a Si dangling bond (backed by three C) near the interface of SiO2 on 4H-SiC(11-20), 0.8 Å into the 4H-SiC from interface 2, total charge +1, reaction: Si-H → bare Si + H in a nearby bond / hybrid DFT (HSE06) (remark: one path at one site in one model; this method missed its lab check) / energy of the transition state relative to the neutral passivated site alone and a hole at the valence edge of 4H-SiC 2.24 eV / energy of the final state relative to the neutral passivated site alone and a hole at the valence edge of 4H-SiC 1.89 eV